First-principles data

At the r²SCAN+rVV10 level, Al4SnSe7 in Pmn21 shows an electron effective mass along the c axis of 0.30 m_e, a me*[010] of 2.7 m_e and an electron effective mass along the a axis of 9.1 m_e.
At the r²SCAN+U level, ZnV3O8 in P21/m shows a me*[010] of 2.1 m_e and an electron effective mass along the a axis of 3.8 m_e.
According to r²SCAN+rVV10, C17H18N2O3 in P-1, No. 2 has a me* at 2° from a of 2.9 m_e and an electron effective mass me* at 9° to [1−1−1] of 32 m_e.
According to r²SCAN+rVV10, C18H12O14Y2 in P-1, No. 2 has an effective mass of conduction electrons along a direction inclined 27° to the reciprocal lattice vector a* of 2.5 m_e, an electron effective mass me* at 12° to [101] of 3.5 m_e and an effective electron mass at 17° to the b* axis of 7.4 m_e.
At the r²SCAN+rVV10 level, orthorhombic germanium monosulfide in Pnma, No. 62 shows an electron effective mass along the a axis of 0.15 m_e, an electron effective mass along the c axis of 0.76 m_e and a me*[010] of 0.95 m_e.
At the r2SCAN level, paraelectric potassium selenate shows a me*[010] of 0.58 m_e, an electron effective mass along the a axis of 0.60 m_e and an electron effective mass along the c axis of 0.61 m_e.
According to r²SCAN+rVV10, Ba2ZnSi2S7 in C2/c, No. 15 has an electron effective mass me* at 7° to [10−1] of 0.43 m_e, a me*[010] of 0.72 m_e and an electron effective mass me* at 7° to [101] of 0.83 m_e.
According to r2SCAN, the sodium strontium ruthenium oxide Na3Sr2RuO6 in C2/m, No. 12 has an electron effective mass along the a axis of 5.3 m_e, a me*[010] of 20 m_e and an out-of-plane (⊥ ab) electron effective mass m* of 35 m_e.
According to r2SCAN, Ti2PdPtGe2 in Pm has an effective mass of conduction electrons along a direction inclined 3° to the reciprocal lattice vector a* of 1.3 m_e, a me*[010] of 1.6 m_e and an electron effective mass along a direction 3° from [001] of 2.5 m_e.
At the r²SCAN+rVV10 level, C21H19N3O4 in P1, No. 1 shows a me* at 26° from a of 4.2 m_e, an electron effective mass me* at 17° to [1−11] of 4.8 m_e and an electron effective mass me* at 9° to [011] of 18 m_e.
According to r²SCAN+rVV10, the cadmium neptunium iodide CdNpI6 in P-31m, No. 162 has an electron mass m* in the basal (ab) plane of 16 m_e and an electron effective mass along the c axis of 4.8 m_e.
At the r2SCAN level, KGaSiO4 in P31c shows an electron mass m* in the basal (ab) plane of 0.48 m_e and an electron effective mass along the c axis of 0.51 m_e.
At the r2SCAN level, the lanthanum indium oxide La3InO6 in Cmc2_1, No. 36 shows an electron effective mass along the c axis of 0.55 m_e, a me*[010] of 0.61 m_e and an electron effective mass along the a axis of 0.63 m_e.
At the r2SCAN level, ordered Mg0.8Cd0.2S in I-4m2, No. 119 shows an electron mass m* in the basal (ab) plane of 0.29 m_e and an electron effective mass along the c axis of 0.33 m_e.
At the r2SCAN level, the cesium mercury fluoride CsHgF4 in C2/c, No. 15 shows a me*[010] of 30 m_e.
At the r²SCAN+rVV10 level, the sodium calcium zinc selenide Na2CaZn2Se4 in C2/m, No. 12 shows a me*[010] of 0.21 m_e, an effective mass of conduction electrons along a direction inclined 13° to the reciprocal lattice vector a* of 0.23 m_e and an electron effective mass along a direction 13° from [001] of 0.26 m_e.
At the r²SCAN+U level, SrFe2F6 in C2/m shows an effective mass of conduction electrons along a direction inclined 17° to the reciprocal lattice vector a* of 0.53 m_e, a me*[010] of 0.54 m_e and an electron effective mass along a direction 17° from [001] of 0.57 m_e.
At the r²SCAN+U level, Ca3Fe6Sn2O16 in Pm shows a me*[010] of 0.95 m_e.
According to r²SCAN+rVV10, Ba3Sb2O in Pbam, No. 55 has a me*[010] of 0.35 m_e, an electron effective mass along the c axis of 1.1 m_e and an electron effective mass along the a axis of 1.9 m_e.
At the r2SCAN level, BaAg2GeF8 in P2/m, No. 10 shows an electron effective mass in a direction tilted 5 degrees from the perpendicular to the ab plane of 0.51 m_e, a me*[010] of 0.52 m_e and a me* at 5° from a of 0.62 m_e.
According to r²SCAN+rVV10, La4Se5S in Immm has a me*[010] of 0.33 m_e and an electron effective mass along the a axis of 0.33 m_e.
According to r²SCAN+U, the lithium chromium bromide Li6CrBr8 in I4/mmm, No. 139 has an electron mass m* in the basal (ab) plane of 1.9 m_e and an electron effective mass along the c axis of 12 m_e.
At the r²SCAN+rVV10 level, the potassium actinium uranium sulfide K2AcUS4 in P2/m, No. 10 shows a me*[010] of 0.35 m_e, an effective mass of conduction electrons along a direction inclined 7° to the reciprocal lattice vector a* of 0.51 m_e and an electron effective mass along a direction 7° from [001] of 0.77 m_e.
At the r²SCAN+rVV10 level, Cs2GeBr2Cl4 in I4/mmm shows an electron mass m* in the basal (ab) plane of 0.61 m_e and an electron effective mass along the c axis of 0.45 m_e.